First-principles data

CCSD(T)//ωB97X-D3(BJ) run on the gas-phase ion-pair formation e⁻ + TiO(OH) → TiO⁺ + OH⁻ + e⁻ (remark: not checked against measurements; some of this molecule's thresholds have a large triples correction) finished: thermochemical threshold energy at 0 K = 9.77 eV
rev-vdW-DF2 run on reaction SiN(CH3)2* → N(CH3)2* + Si* on Si-terminated ZrSi2(021) (axes c < a < b) (remark: not checked against measurements) finished: reaction energy (each species adsorbed separately) = -0.39 eV
harmonic transition-state theory on optB88-vdW//rev-vdW-DF2 run on *Mo(CH3)Br3 + *H → *MoBr3 + *CH4 on Mo(110) (remark: the same calculation in rev-vdW-DF2 missed its lab check on barriers; the path may rise further; only an estimate, as no saddle converged; a reactant or product has no intact minimum) finished: log10 of the forward rate constant in s⁻¹ (200 °C, per site at unit coverages) = 2.4, log10 of the forward rate constant in s⁻¹ (300 °C, per site at unit coverages) = 4.4, log10 of the forward rate constant in s⁻¹ (400 °C, per site at unit coverages) = 5.9
ωB97M-V//ωB97X-D3(BJ) run on the gas-phase dissociation Se(SH)⁻ → Se + SH⁻ (remark: not checked against measurements) finished: dissociation energy at 0 K = 2.34 eV